Calculations on aluminum zirconium carbide (AlZr<sub>5</sub>C<sub>6</sub>) (C2/m) with PET-MAD-S 1.6 (machine-learned potential) yield a B<sub>0</sub> of 198 GPa. With MACE-MPA-0 (machine-learned potential), we obtain for intermetallic Cs<sub>4</sub>RbKBi<sub>2</sub> (P-62m) a B<sub>0</sub> of 8 GPa. With rev-vdW-DF2, we obtain for AsI<sub>2</sub> (P-1) a B<sub>0</sub> of 11 GPa. Calculations on Ti<sub>2</sub>Pd<sub>2</sub>Co<sub>2</sub>ZnAl (P-4m2) with PBEsol yield a B<sub>0</sub> of 187 GPa. Calculations on tantalum copper silicide (TaCuSi) (P6<sub>3</sub>/mmc) with HSE06 yield a B<sub>0</sub> of 201 GPa. Calculations on Ag2CdSnSSe3 (Aem2) with PET-OMAD-S (machine-learned potential) yield a B<sub>0</sub> of 51 GPa. Calculations on intermetallic Sc<sub>5</sub>Co<sub>4</sub>In (P4/mmm) with LDA (remark: doubtful) yield a B<sub>0</sub> of 119 GPa. With MACE-MPA-0 (machine-learned potential), we obtain for Sc2InS (R-3m) a B<sub>0</sub> of 76 GPa. Calculations on hafnium gallium sulfide (Hf<sub>4</sub>GaS<sub>8</sub>) (F-43m) with r²SCAN yield a B<sub>0</sub> of 49 GPa. With PBEsol, we obtain for aluminum germanide (Al<sub>8</sub>Ge) (I4/mmm) a B<sub>0</sub> of 80 GPa. Calculations on potassium indium titanium chloride (KIn<sub>2</sub>TiCl<sub>6</sub>) (R3) with PET-OMat-S (machine-learned potential) yield a B<sub>0</sub> of 14 GPa. Calculations on MgAg<sub>2</sub>TeSe<sub>4</sub> (Imma) with SevenNet-0 (machine-learned potential) yield a B<sub>0</sub> of 51 GPa. With PBEsol, we obtain for Na2InBO4 (I-4) a B<sub>0</sub> of 87 GPa. Calculations on intermetallic TaIr<sub>2</sub> (Fd-3m) (on the lattice of TaCo2) with HSE06 yield a B<sub>0</sub> of 616 GPa. Calculations on intermetallic NbAuGa (P-6m2) (on the lattice of ZrAuGa) with PET-MAD-S 1.6 (machine-learned potential) yield a B<sub>0</sub> of 106 GPa. With SevenNet-l3i5 (machine-learned potential), we obtain for IrCu8 (I4/mmm) a B<sub>0</sub> of 164 GPa.